At the r²SCAN on r²SCAN+rVV10 geometries level, the reaction Si-H + HBr → Si-Br + H2 of one molecule with one Si-H bond in hydrogenated amorphous silicon carbonitride (SiCN:H) with 21% H (modelled as Si46N32C26H28) (at one 1.49 Å bond picked for a low transition state, with the attacked Si bonded to 1 H and 3 C, and the leaving H to 1 Si) (remark: barely checked against measurements; the glass is a bond-switching model; this glass's gap and easiest reactions may be those of defects; probably about 0.2 eV too low, to judge by coupled cluster on molecules) shows a transition-state energy (relative to the free gas and the empty glass) of 0.96 eV and an activation barrier (from the molecule's lowest state beside the bond) of 0.76 eV.
At the rev-vdW-DF2 level, CHCC adsorbed on Al/Cu-terminated θ-CuAl2 (101) slab (remark: the surface itself rearranges) shows a net Bader charge on the adsorbate of -2.27 e, a work function change on adsorption (one adsorbate per 1.41 nm²) of -0.20 eV and a highest harmonic wavenumber of the adsorbate of 3096 cm-1.
According to PBEsol, the band of the rock of CH3 bonded to C (mixed with the C-C stretch of CH3 bonded to C; the higher in wavenumber of 2 such; 2 modes per cell) at the reacting site after the step N-H* + Hf(NEtMe)4 → N-Hf(NEtMe)3* + HNEtMe on (NH2 + H)/Si(100)-(2×1) with one pair on every dimer and all pairs oriented alike along the row (cell area 1.2 nm²) (remark: not checked against measurements; the product may have lower forms) has an infrared intensity (per cell, field normal to the surface) of 1.8 km/mol.
According to r²SCAN, off-center C_Ni paired with off-center O_Ni in orthorhombic NiSi in Pnma (MnP prototype, 96 atoms in the defect-free supercell) (remark: not checked against measurements; may include binding to the vacancies beside the guests; the two sharing one site, which wasn't tried, may be lower; the interaction reaches far, so further shells and periodic images may matter; only an order of magnitude, with no vibrational entropy) has a log10 of the equilibrium pairing constant (the pairs' concentration over the product of the lone atoms', all per host atom, in dilute solution at 100 °C) of 20.7 and a log10 of the equilibrium pairing constant (the pairs' concentration over the product of the lone atoms', all per host atom, in dilute solution at 400 °C) of 11.6.